First-principles data

| Crystal | Space group | Case | Method | Remark | ω_max(Γ) [cm^-1] | lab value |
|---|---|---|---|---|---|---|
| triclinic RbICl | P1, no. 1 | with the lattice vectors of KICl | PBEsol | without LO-TO splitting | 271 | - |
| cubic K2TaRuO6 | Fm-3m, no. 225 | - | SevenNet-0 (machine-learned potential) | not the ground state; without LO-TO splitting | 849 | - |
| cubic VCo | Pm-3m, no. 221 | - | HSE06 | without LO-TO splitting | 263 | - |
| TeO3 | R-3c | - | r²SCAN | without LO-TO splitting | 860 | - |
| tetragonal Rb2BaPtO4 | I-4m2, no. 119 | with the lattice vectors of K2BaPtO4 | MACE-MPA-0 (machine-learned potential) | without LO-TO splitting | 624 | - |
| Pd4AuSn | C2/m | -1.5% uniaxial strain along [001] | r²SCAN | without LO-TO splitting | 196 | - |
| tetragonal ZrAuGe2 | P4/nmm, no. 129 | - | rev-vdW-DF2 | without LO-TO splitting | 207 | - |
| hexagonal NaCuS | P-6m2, no. 187 | - | SG4 | without LO-TO splitting | 284 | - |
| orthorhombic W2Ti | Cmcm, no. 63 | - | PBEsol | without LO-TO splitting | 288 | - |
| rhombohedral In3Ga2As4Sb | R3m, no. 160 | +2% (0001) biaxial strain | PBEsol | without LO-TO splitting | 248 | - |
| WC-type NbN | P-6m2 | -3% uniaxial strain along [11-20], other dimensions held | PBEsol | without LO-TO splitting | 574 | - |
| tetragonal Ga4PAs2Sb | I-4, no. 82 | ε_[110] = -2%, uniaxial | HSE06 | without LO-TO splitting | 350 | - |
| rhombohedral WSTe | R3m, no. 160 | +2% (0001) biaxial strain | SevenNet-0+D3(BJ) (machine-learned potential) | without LO-TO splitting | 335 | - |
| hexagonal Mg5ZnO6 | P-6m2, no. 187 | +1% (11-20) biaxial strain | PBEsol | without LO-TO splitting | 601 | - |
| AlLa2Y | P4mm | - | PBEsol | without LO-TO splitting | 215 | - |
| Li2LaRhO4 | P2/m | - | PBEsol | without LO-TO splitting | 594 | - |
| dolomite-type SrMgC2O6 | - | -2% (0001) biaxial strain | PBEsol | without LO-TO splitting | 1449 | - |
| o-hafnium dioxide | Pca2_1, no. 29 | -2% (001) biaxial strain | r²SCAN | without LO-TO splitting | 772 | unstrained HfO2 (monoclinic, P21/c): highest zone-centre phonon = 774 cm⁻¹ (highest Raman-active mode, Raman spectroscopy) |
| trigonal CsTl2I3 | P-3m1, no. 164 | - | LDA | without LO-TO splitting | 94 | - |
| K2NiF4-type barium orthostannate | - | - | PBEsol | without LO-TO splitting | 601 | - |
| orthorhombic ordered Sn0.375Si0.125Ge0.5 | Amm2, no. 38 | +1% biaxial strain parallel to (100), zero out-of-plane strain | r²SCAN | without LO-TO splitting | 335 | - |
| hexagonal HgMoN2 | P6_3mc, no. 186 | - | r²SCAN | without LO-TO splitting | 707 | - |
| cubic MgHfPdIn | F-43m, no. 216 | - | PBEsol | without LO-TO splitting | 242 | - |
| Au2HgGeTe4 | I-42m | - | SevenNet-0 (machine-learned potential) | without LO-TO splitting | 167 | - |